We ran DD-RSH-CAM on C on Ge's site in Ge4Se3S [P-1] (an ordered alloy, on the 2i site with 3 Se neighbours at a mean 2.55 Å) (remark: a charge may not be stable) and found that its transition level above valence band (+2/+1) is 0.17 eV and its transition level below conduction band (+2/+1) is 1.25 eV. When the Au adatom on free-standing monolayer SnS (puckered) is calculated with rev-vdW-DF2 (remark: such values missed their lab check), the transition level above valence band (+1/0) is 0.43 eV, the transition level below conduction band (+1/0) is 1.08 eV, the transition level relative to the vacuum level (+1/0) is -4.36 eV, the transition level above valence band (0/-1) is 0.62 eV, the transition level below conduction band (0/-1) is 0.88 eV and the transition level relative to the vacuum level (0/-1) is -4.17 eV. When interstitial Ti in rutile SnO2 [P42/mnm] is calculated with r2SCAN with HSE06 band edges (remark: a lower state may be missing; less sure for a partly filled d or f shell; an unsure finite-size correction; the host's gap may be too narrow), the transition level above valence band (+4/+3) is 2.11 eV and the transition level below conduction band (+4/+3) is 0.74 eV. When F on Sb's site in AlSb [F-43m] is calculated with G₀W₀@r2SCAN + r2SCAN+rVV10 relaxation energies (remark: spin-orbit coupling matters here, and is left out; not converged with the cell's size; not checked against measurements), the transition level above valence band (0/-2) is 1.24 eV. When Ni substitutional at the Mo site of freestanding single-layer 2H-MoTe2 is calculated with rev-vdW-DF2 (remark: such values missed their lab check), the transition level above valence band (+2/+1) is -0.44 eV, the transition level below conduction band (+2/+1) is 1.54 eV, the transition level relative to the vacuum level (+2/+1) is -5.52 eV, the transition level above valence band (+1/0) is 0.10 eV, the transition level below conduction band (+1/0) is 1.01 eV and the transition level relative to the vacuum level (+1/0) is -4.98 eV. We ran HSE on Sb(C) in C [Fd-3m] (remark: a less sure level; may be too deep; the host's gap may be too narrow; not converged with the cell's size; this method missed its lab check) and found that its transition level above valence band (+1/0) is 4.89 eV and its transition level below conduction band (+1/0) is 0.41 eV. When Se_Sn in free-standing puckered monolayer SnSe is calculated with rev-vdW-DF2 (remark: one charge is never the lowest in HSE06 (negative U); its spin or shape changed in this method; such values missed their lab check), the transition level above valence band (+2/+1) is -0.34 eV, the transition level below conduction band (+2/+1) is 1.35 eV and the transition level relative to the vacuum level (+2/+1) is -4.88 eV. When Ru(Hf) in baddeleyite-type HfO2 is calculated with HSE (remark: less sure for a partly filled d or f shell; the host's gap may be too narrow), the transition level above valence band (+2/+1) is 0.48 eV, the transition level below conduction band (+2/+1) is 5.20 eV, the transition level above valence band (+1/0) is 1.77 eV, the transition level below conduction band (+1/0) is 3.91 eV, the transition level above valence band (0/-1) is 2.72 eV and the transition level below conduction band (0/-1) is 2.96 eV. We ran r²SCAN on Zr on Al's site in alpha-Al2O3 [R-3c] (in its lowest form at each charge) (remark: not checked against measurements) and found that its transition level above valence band (+1/0) is 5.41 eV, its pressure coefficient of the transition level's height above the valence band (+1/0) is 10 meV/GPa and its pressure coefficient of the transition level's depth below the conduction band (+1/0) is 40 meV/GPa. We ran HSE on P(i) in ordered In0.75Al0.25As [P-43m] (chemically ordered alloy) (remark: a lower state may be missing; spin-orbit coupling matters here, and is left out; this method missed its lab check) and found that its transition level above valence band (+1/0) is 0.84 eV and its transition level below conduction band (+1/0) is 0.20 eV. We ran HSE on the O(N)–Va(N) complex in beta-Si3N4 (lowest-energy configuration for each charge state) (remark: the pair may not be bound; its two charges lie on unlike sites or axes; not checked against measurements) and found that its transition level above valence band (+2/0) is 2.02 eV, its pressure coefficient of the transition level's height above the valence band (+2/0) is 5 meV/GPa and its pressure coefficient of the transition level's depth below the conduction band (+2/0) is 9 meV/GPa. When amorphous Ga2O3 with one added Ru atom (mean of per-cell minimum-energy sites) is calculated with HSE06 on r2SCAN geometries (remark: not checked against measurements; a learned potential made the glass; an electronic state is unsure), the transition level above valence band (+3/+1) is 2.79 eV. When Mg(Hf) in ordered Hf0.5Zr0.5O2 [P-1] (chemically ordered alloy) is calculated with r2SCAN with HSE06 band edges + a polaron self-interaction correction (remark: a charge may not be stable; the host's gap may be too narrow; the carriers probably lie mostly on the host's atoms), the transition level above valence band (0/-1) is 1.13 eV, the transition level below conduction band (0/-1) is 4.25 eV, the transition level above valence band (-1/-2) is 1.20 eV and the transition level below conduction band (-1/-2) is 4.17 eV. When Cr(i) in corundum-type Ga2O3 is calculated with r2SCAN with HSE06 band edges (remark: a lower state may be missing; less sure for a partly filled d or f shell; an unsure finite-size correction; the host's gap may be too narrow), the transition level above valence band (+4/+3) is 0.89 eV, the transition level below conduction band (+4/+3) is 3.75 eV, the transition level above valence band (+3/+2) is 3.71 eV and the transition level below conduction band (+3/+2) is 0.93 eV. We ran DD-r2SCAN on Mn on Ga's site next to a vacancy of Ga in wurtzite GaN [P63mc] (net spin 4 μB at charge +1 and 5 μB at charge 0) (remark: the spin is unsure) and found that its transition level above valence band (+1/0) is 1.11 eV and its transition level below conduction band (+1/0) is 2.58 eV. When the W(In)–F(i) complex in InGaZnO4 [P2/m] (ordered cations, ground-state configuration in each charge state) is calculated with r²SCAN (remark: not checked against measurements), the transition level above valence band (+2/+1) is 1.54 eV, the pressure coefficient of the transition level's height above the valence band (+2/+1) is -21 meV/GPa and the pressure coefficient of the transition level's depth below the conduction band (+2/+1) is 41 meV/GPa.